DFT results

crystal; symmetry; system; theory; energy relative to the Cm order with 50% unlike pairs [meV/atom]
monoclinic Cu2ZnGeTe3Se; Cm, #8; P1 order with 50% unlike pairs; GGA-PBEsol; 0.094